revTPSS run on BaPdPtGe2 (I-4m2, no. 119) finished: calculated band gap Eg = 0.00 eV
r²SCAN run on YAgS2 (Pnma, no. 62) finished: calculated band gap Eg = 2.57 eV
an optimally tuned hybrid with spin-orbit coupling run on Ba2PbTiO6 (Cm, no. 8) finished: calculated band gap Eg = 2.66 eV
r2SCANh run on ordered Mg0.25Zn0.75Te0.25S0.75 (R3m, no. 160) finished: calculated band gap Eg = 1.50 eV
r2SCAN+rVV10 run on Bi2O3(SeO4) (P21/c, no. 14) finished: calculated band gap Eg = 1.09 eV
r2SCANh run on AgIn8GaAl6O24 (Amm2, no. 38) finished: calculated band gap Eg = 1.71 eV
r²SCAN run on KAsO3 (P-1, no. 2) finished: calculated band gap Eg = 4.12 eV
r²SCAN run on Mg14Pt16Tl3 (P4/mmm, no. 123) finished: calculated band gap Eg = 0.00 eV
B3LYP run on Pt7GaO15F (R3, no. 146) finished: calculated band gap Eg = 1.17 eV
G0W0 with spin-orbit coupling run on KYNb6Cl18 (R3, no. 146) finished: calculated band gap Eg = 2.20 eV
HSE run on HfPtSn (F-43m, no. 216) finished: calculated band gap Eg = 1.24 eV
r2SCAN+U+rVV10 run on K4W3Mo3O20 (P21/m) finished: calculated band gap Eg = 3.36 eV